DFT results

Formula	Space group	Functional	Bulk modulus B0 [GPa]
VMnAl	I4mm	HISS	198
Y₂ScGaN₄	Pmmm	PET-MAD-S 1.6 (machine-learned potential)	169
In₁₀PN	P2/m	PET-OMAD-S (machine-learned potential)	46
TiCu₂Zn	Fm3̄m	LDA	166
Mg4VPAs6	Cm	PET-OMAD-S (machine-learned potential)	51
Mg2Sc6Fe3Co	I4mm	PBEsol	80
Ta₂BeCo₃	R3̄m	MACE-MPA-0 (machine-learned potential)	209
Ga₇P₂As₄Sb	R3m	MACE-MPA-0 (machine-learned potential)	65
Ir₂CuNi	I4̄m2	PBEsol	293
Sc₃TaO	Pm3̄m	MACE-MPA-0 (machine-learned potential)	94
TiNi₅	Cmmm	PET-OMat-S (machine-learned potential)	193
Sc₃Pd₂Ni	P4/mmm	PBEsol	122
MoRu₃Al₂	P4/mmm	SG4	245
AlRh₂NiC	P4/mmm	MACE-MPA-0 (machine-learned potential)	211
TiMoCAs	P63mc	PBEsol	211
Cs₂TaOCl₅	I4mm	PBEsol	11
In₆P₅As	Pmm2	GFN1-xTB (tight binding)	65
K₂CaCdSb₂	P4̄m2	PET-MAD-S 1.6 (machine-learned potential)	22
MnCr₃Al₂B₄	Cm	PBEsol	245
Al₄SeS₃Cl₄	P1	MACE-MPA-0+D3(BJ) (machine-learned potential)	17
GaNbO₄	I4̄m2	PBEsol	181
ThOsH₆	R3̄m	PBEsol+SOC	110
Cd₂LaZn₃	P6/mmm	PET-OMat-S (machine-learned potential)	60
Zn₂ZrTiO₆	R3	rigid-ion Morse (force field)	196